Computed values

compound	system	theory	remark	energy of desorption [eV]
H-covered diamond(111)	reaction H* → H(g) (desorption of a radical) at a surface C atom, 0.88 nm² cell	r2SCAN+rVV10	not checked against measurements	4.40
otherwise H-terminated GaN(0001)-(2×2) with N adatoms	reaction Cl* → Cl(g) (desorption of a radical) at a surface Ga atom, 1.05 nm² cell	r2SCAN+rVV10	not checked against measurements	5.02